DFT results

Task: estimate the r²SCAN molecular dynamics result for the recoil ejection of Ru from the surface of initially clean Ru(0001) surface with O at a coverage of 1.3 × 10¹⁴ cm⁻² (kick along the outward normal to the Ru atom, which has 9 Ru-Ru and 1 Ru-O bonds to the surface and lies 1.09 Å below the highest atom, 0.76 nm² cell at 0 K, one trajectory after a recoil of 9.393 eV).
Answer: outward normal displacement of Ru at t = 13.97 fs 0.57 Å, outward normal displacement of Ru at t = 25.96 fs 1.02 Å, outward normal displacement of Ru at t = 41.66 fs 1.55 Å, outward normal displacement of Ru at t = 59.2 fs 2.07 Å, outward normal displacement of Ru at t = 77.2 fs 2.53 Å and outward normal displacement of Ru at t = 101.2 fs 3.04 Å